DFT results

Within PET-MAD-S 1.6+D3(BJ) (machine-learned potential), ordered Sn1.5Si1.5Pb in P3m1 ((10-10)-plane biaxial strain: +1%) (remark: without LO-TO splitting) is found to have an ω_max(Γ) of 326 cm^-1.
Within r²SCAN, ordered Cs1.5K0.5LiP in Pm (+3.38% [001]/[010] shear strain) is found to have a mean NN distance of 2.992 angstrom, a shortest Cs–X distance (X in the first shell) of 3.578 angstrom and a largest Cs–ligand distance in the first coordination shell of 4.637 angstrom.
Within rVV10, SrPb2O2I2 in C2/m ((001)-plane biaxial strain: +1%) is found to have an atomic volume of 29.2 A^3/atom.
Within rVV10, ReTe2 in P63/mmc is found to have an atomic volume of 27.3 A^3/atom.
LiCaScF6 in P3 was studied in r²SCAN (remark: without LO-TO splitting), where its ω_max(Γ) equals 467 cm^-1.
Within r2SCAN+D3(BJ), VSnSSe3 in Cm is found to have a ΔE_f of -0.62 eV per atom.
Within GGA-PBEsol, NaAgF2 in P2_1/m (+1% [100] uniaxial strain) (remark: doubtful) is found to have a static dielectric constant κ of 10.7.
RuIrGa2 in P4/mmm was studied in GAM, where its DOS near E_F (about ±0.2 eV) equals 0.470 states/eV per atom and its average v_F equals 5.126 10⁵ m/s.